First-principles data

## β-Si₃N₄ (P6₃/m), H interstitial paired with a B dopant on a Si site, charge -1, spin 1/2, about C1 symmetry, nucleus: N with 1 B at 1.62 Å and 2 Si at 1.73 Å, 2.35 Å from the atom with the most spin
hybrid DFT (HSE06) results
remark: this charge is never the stable one
isotropic hyperfine parameter A_iso of ¹⁴N: 6.89 MHz
axial part b of the ¹⁴N hyperfine interaction (A∥ = a_iso + 2b): 4.00 MHz
¹⁴N nuclear quadrupole coupling constant: -2.42 MHz
asymmetry of the EFG tensor: 0.32
spin-up minus spin-down electron count in the atom's Voronoi cell: 0.065 electrons
PAW-sphere s spin population of the atom: 0.003 electrons

## one Mn atom on a free-standing octahedral (1T) HfSe₂ monolayer missing one Se atom from the upper face and a nearest Se atom from the lower face, at the relaxed adatom position
r²SCAN+rVV10 results
remark: this method missed its lab check
out-of-plane distance from the centre plane of the sheet: 1.62 Å

## InGaZnO₄ (P2/m), Pt dopant on a Ga site, cation-ordered structure, total magnetic moment 1 μB for q = 0 and 0 μB for q = -1
HISS + one-dimensional multiphonon theory with HSE06 coupling results
remark: from an extrapolated curve; other routes probably dominate; such values missed their lab check badly, and real capture can be far faster
direct NMP hole capture cross section, 300 K, charge state -1: 3.6e-21 cm²

## vapor-phase conversion of InCl₃ and SiCl₃ into InCl₂ and SiCl₄ by an abstraction mechanism
ωB97X-D3(BJ) results
Δ_rS(298 K, 1 bar): -13.0 J/(mol K)
zero-point energy correction to the reaction enthalpy: 2.1 kJ mol⁻¹

## monoclinic HfO2 (P21/c), C on O's site next to F on O's site, charge +2, spin 1/2, on the O site with 3 Hf at a mean 2.08 Å and the O site with 3 Hf at a mean 2.08 Å, about C1 symmetry, nucleus: F with 3 Hf at 2.15 to 2.25 Å, part of the defect, 2.74 Å from the atom with the most spin
hybrid DFT (HSE06) results
remark: in a test radical the isotropic part was over 25% off the all-electron value
isotropic ¹⁹F hyperfine coupling constant: 69.1 MHz
b(¹⁹F) in A∥ = a + 2b: 16.9 MHz

## (111) twin boundary of TiSi₂ in its C54 structure, axis convention a < b < c (shortest to longest)
DFT (r2SCAN) results
remark: not checked against measurements; the cut leaves faces that lie above the crystal's plain ones
work of separation of the interface: 2.90 J m-2

## Si₂N₂O (amorphous), reaction Si-O + H2 → Si-H + H-O of one molecule with one Si-O bond, site selected as typical, Si–O distance 1.64 Å, first shell of 1 O and 3 N for the attacked Si and 2 Si for the leaving O, Si–O–Si = 157°
r²SCAN on r²SCAN+rVV10 geometries results
remark: the same calculation in r2SCAN+rVV10 missed its lab check on reaction energies; a learned potential made the glass
Δ_rE relative to the infinitely separated molecule and glass, negative if exoergic: 1.94 eV

## single Ca adatom on suspended graphene with a tetravacancy made by removing one C atom and its three neighbours, each of its 6 edge atoms terminated by one H, adsorption configuration, supercell of 74 atoms excluding the adatom
r²SCAN+rVV10 results
Φ (atom side): 3.62 eV

## gaseous WO(NMe2)2⁺, doublet, cation of: bis(dimethylamido)oxotungsten
ωB97X-D3(BJ) results
Hirshfeld charge on W: 0.83 e
Hirshfeld charge on O: -0.27 e
Hirshfeld fragment charge of each dimethylamide ligand: 0.22 e
W Hirshfeld spin population: 1.04
O Hirshfeld spin population: -0.01
integrated Hirshfeld spin density on each dimethylamido ligand: -0.01

## diamond cubic Si, Cu interstitial paired with a substitutional Zn dopant, charge 0, spin 1/2, about Cs symmetry, nucleus: Cu with 1 Zn at 2.32 Å and 7 Si at 2.52 to 2.89 Å, part of the defect, 2.53 Å from the atom with the most spin
DD-PBE0 on HSE06 geometries results
remark: transition-metal guests' couplings missed their lab check; much of the isotropic part may be the PAW potential's error; the orbital term is left out, and may be large
Fermi contact contribution to the ⁶³Cu hyperfine coupling: -63.7 MHz

## Nb(CH₃)₂Cl₂ adspecies on the Si termination of NbSi₂(101̄2)
rev-vdW-DF2 results
remark: the surface itself rearranges; some starts fell apart, so it may be short-lived
q_ads (Bader): -0.99 e
work function change upon adsorption at one adsorbate per 1.53 nm²: -0.17 eV
harmonic ν_max of the adsorbate: 3033 1/cm

## SiH2I2 adsorbed on amorphous SiO2 with 4.1 OH per nm², coverage 0.69 per nm², intact
HSE06-D3//r²SCAN+rVV10 results
remark: the same calculation in r2SCAN+rVV10 missed its lab check; one small patch, and a learned potential made the glass; the surface is metastable, as it has a lower form
adsorption energy (negative if bound): -0.96 eV

## CoSi (P213), (201) surface, outer planes as cut: Co/Co/Co/Co at depths of 0.0/0.2/0.6/0.7 Å
rev-vdW-DF2 results
remark: not checked against measurements
workfunction: 4.63 eV
experiment: CoSi (P213): work function = 4.87 eV (polycrystal)

## interstitial H near the interface of pseudomorphic Si0.75Ge0.25 on Si(001), 8.3 Å into the Si0.75Ge0.25 from interface 1, bonded to 2 Si at charge +1, bonded to 1 Si at charge -1
hybrid DFT (HSE06) results
remark: one site in one model; this method missed its lab check
(+1/-1) charge transition level above the VBM of Si₀.₇₅Ge₀.₂₅: 0.46 eV
(+1/-1) charge transition level below the CBM of Si₀.₇₅Ge₀.₂₅: 0.45 eV
+1/-1 trap level above the silicon valence band edge: 0.72 eV
separation of the Si conduction-band bottom from the +1/-1 charge-state transition level, E_CBM − ε: 0.40 eV

## the reaction RhI2* → RhI* + I* on Rh(111)
optB88-vdW//rev-vdW-DF2 results
remark: this method puts whole depositions too far uphill
ΔE_rxn (species adsorbed separately): 0.26 eV

## gaseous tricarbonyl(methylcyclopentadienyl)manganese (Mn(MeCp)(CO)3), C atom (bonded to H, 2 C and Mn; C-C 1.42 to 1.43 Å, C-Mn 2.14 Å; one of 2 alike), molecule in isolation
r²SCAN on r²SCAN+rVV10 geometries results
initial-state Bader charge of C (no core hole): -0.14 e
QTAIM charge of C in the presence of the core hole, including the hole's charge: -1.27 e

## gaseous ZnH(OEt)
PBE0-D3(BJ) results
d_Zn-H (central atom-ligand bond): 1.495 Å
d_Zn-O (central atom-ligand bond): 1.762 Å
q(Zn) of the central atom, IAO: 1.20 e
Bader charge of the central Zn atom: 0.94 e

## As in place of one Cu atom 2.1 Å below the Cu(111) surface
rev-vdW-DF2 results
remark: this method missed its lab check on pure metals
ΔE for host + AsH₃(g) → host with As in place of one Cu + 3/2 H₂(g) + Cu(s): -0.53 eV
segregation energy E_seg with respect to the same type of site at a depth of 4.1 Å (negative if this site is favoured): 0.00 eV

## reaction Mo(PhMe)* + O* → Mo(cyclo[C(CH2)CHCHCHCHCH])* + OH* on Mo(110)
rev-vdW-DF2 results
remark: the barrier may be far too high, as the path may not begin at the reactant's lowest pose
stretched C-H bond length in the TS geometry (bond breaking): 1.49 Å
H···O distance in the TS geometry (bond making): 1.15 Å
imaginary frequency of the transition state (magnitude, rigid slab): 1008 1/cm
net QTAIM charge on the adsorbate in the transition state: -1.57 e
zero-point energy correction to the forward activation energy: -0.11 eV

## the gas-phase dissociative electron attachment e⁻ + AlH(SH) → Al(SH) + H⁻
ωB97M-V//ωB97X-D3(BJ) results
remark: not checked against measurements
0 K thermochemical limit for the reaction: 0.86 eV

## bare TiN(100), reaction Si(nPr)Cl3 → Si(nPr)Cl2* + Cl* (Si(nPr)Cl3 = trichloro(propyl)silane), 1.16 nm² cell
r²SCAN+rVV10 results
atoms-in-molecules (AIM) charge of the reacting Ti atom at the transition state: 1.87 e
atoms-in-molecules (AIM) charge of the reacting Si atom at the transition state: 2.97 e
atoms-in-molecules (AIM) charge of the reacting Cl atom at the transition state: -0.75 e

## T-phase (P42/nmc) ZrO₂ (001) film with 6 layers of metal ions and vacuum on both sides, indexing cell 3.6 × 3.6 × 5.2 Å, biaxial strain: -1.5%, adsorbates: none
one-shot HSE06 on r²SCAN+rVV10 orbitals and geometries results
remark: this method missed its lab check; the k-mesh can miss a band edge
IE from the bulk valence band edge (two-face mean): 8.86 eV

## cyclo-CCCCHCH adsorbed on Ru(101̄5)
rev-vdW-DF2 results
remark: this method missed its lab check
formation energy (reference species: CH₄(g), H₂(g)): 5.37 eV

## atomic F adlayer on Co(0001), supercell area of 0.85 nm²
r²SCAN+rVV10//rev-vdW-DF2 results
remark: not checked against measurements
mean energy of formation per adsorbate from F₂(g) at 1.2 per nm²: -3.48 eV
mean energy of formation per adsorbate from F₂(g) at 4.7 per nm²: -3.70 eV
mean energy of formation per adsorbate from F₂(g) at 7.1 per nm²: -3.65 eV
mean energy of formation per adsorbate from F₂(g) at 9.4 per nm²: -3.58 eV
mean energy of formation per adsorbate from F₂(g) at 11.8 per nm²: -3.52 eV
mean energy of formation per adsorbate from F₂(g) at 14.1 per nm²: -3.49 eV